DFT results

* BaAl2 (space group Fd-3m), with the lattice vectors of CaAl2: revTPSS average DOS within approximately ±0.2 eV of the Fermi level 0.492 states/eV per atom
* PdNiGeSi (space group Pmc21), +1% biaxial strain in the (001) plane: PBE average DOS within approximately ±0.2 eV of the Fermi level 0.301 states/eV per atom, E_strained − E_unstrained 1.452 meV per atom, average in-plane stress (tensile positive) 1.406 GPa
* Hf3Ti2N5 (space group R-3m), -2.25% equibiaxial strain in (0001), other strain components zero: PBEsol average DOS within approximately ±0.2 eV of the Fermi level 0.320 states/eV per atom, average in-plane stress (tensile positive) -16.57 GPa
* Li3Ga2 (space group R-3m), with the lattice vectors of Li3Al2: r2SCAN average DOS within approximately ±0.2 eV of the Fermi level 0.187 states/eV per atom
* CuBiS2 (space group Amm2): revPBE+D3(BJ) average DOS within approximately ±0.2 eV of the Fermi level 0.255 states/eV per atom, Fermi velocity averaged over the Fermi surface 4.371 10⁵ m/s
* CaHfNi4Si4 (space group C2/m), +2% uniaxial strain along [100], other dimensions held: PBEsol average DOS within approximately ±0.2 eV of the Fermi level 0.643 states/eV per atom, E_strained − E_unstrained 4.239 meV per atom, applied uniaxial stress (σ > 0 for tension) 4.901 GPa
* Ca2Hg3Si (space group R-3m): LDA average DOS within approximately ±0.2 eV of the Fermi level 0.513 states/eV per atom
* Pt4AgAuIn2 (space group P4/mmm): PBE average DOS within approximately ±0.2 eV of the Fermi level 0.214 states/eV per atom
* Zn6P3As (space group R-3m): PW91 average DOS within approximately ±0.2 eV of the Fermi level 0.148 states/eV per atom
* TiNbCN (space group P3m1): PBEsol average DOS within approximately ±0.2 eV of the Fermi level 0.575 states/eV per atom
* cubic Laves phase LuAl2: PBEsol+D3(BJ) average DOS within approximately ±0.2 eV of the Fermi level 0.619 states/eV per atom, modulus of rigidity (Hill average) 74.56 GPa, polycrystalline Young's modulus (Hill) 177.6 GPa, second-order elastic constant C11 209.7 GPa, second-order elastic constant C12 38.83 GPa, second-order elastic constant C44 68.09 GPa
* BiFeO3 (space group R3m): r2SCAN average DOS within approximately ±0.2 eV of the Fermi level 0.356 states/eV per atom, spin polarization near EF -42.21 %, maximum site-projected spin moment 3.797 μB [experimental value: BiFeO3 (R3c): ordered moment 3.75 μB (for Fe)]